Computed values

[EAM (force field)] PtNiCo3 in P3m1: bulk modulus B = 181 GPa
[r2SCAN+D3(BJ)-ATM] cubic In4SbAs3 in P-43m: calculated electronic band gap = 0.00 eV
[r²SCAN] orthorhombic NaCd in Pmmn: N(E) within ~0.2 eV of E_F = 0.370 states/eV per atom
[r²SCAN] monoclinic TiWNi2Si4 in P2/m (remark: doubtful: it includes the strain energy of another functional's geometry): ΔE_f = -0.31 eV per atom